DFT results

According to GLLB-SC, Ca2 Mg1 Te3 in P3̄m1 has a m_e* of 0.38 m₀.